First-principles data

crystal  space group  system  method  remark  result
beta-Ga2O3  C2/m  N on O's site next to interstitial H, on the O site with 3 Ga neighbours at a mean 1.87 Å, net spin 1 μB at charge +1 and 0 μB at charge 0, in a metastable form at charge 0  HISS + one-dimensional multiphonon theory with HSE06 coupling  one charge is never the lowest (negative U); the host also self-traps holes; such values missed their lab check badly, and real capture can be far faster  direct non-radiative multiphonon capture cross-section for holes at 300 K, defect initially in charge state 0 1.4e-24 cm²
amorphous In-Zn-O with In:Zn = 1:5  -  O atom (neighbours Zn at 2.11 Å (which has 5 O), In at 2.15 Å (5 O), In at 2.19 Å (6 O), In at 2.25 Å (6 O)), defect-free, quenched sample 1, rearranged to a lower-energy structure, broadened by 1 eV, energy axis aligned to the experimental ZnO peak  LAK with a full core hole on r2SCAN geometries  such values missed their lab check; a learned potential made the glass  X-ray absorption onset E_onset at the O K edge (0.25 Mb criterion) 531.43 eV; O K-edge XAS intensity-weighted average energy (IWAE, 528–548 eV) 538.13 eV; energy of the 1st of 3 peaks in the oxygen K-edge X-ray absorption spectrum 533.4 eV; O K-edge photoabsorption peak location (no. 2 of 3) 537.7 eV; O K-edge XAS peak energy E_peak (3rd of 3) 541.3 eV